Computed values

Compound; Symmetry; Method; HSE06 spin splitting at the conduction band minimum [meV]; HSE06 linear spin-splitting constant α_CBM [eV Å]; Proportion of Rashba-type spin texture at the CB edge calculated with HSE06 [%]; Valley splitting at the valence band maximum (HSE06) [meV]; Difference between the minimum direct gap and the fundamental gap (HSE06+SOC) [eV]
Li2BeSiSe4; I-4; HSE06 with spin-orbit coupling; 0.000; 0.00; 0.00; 0.000; 0.00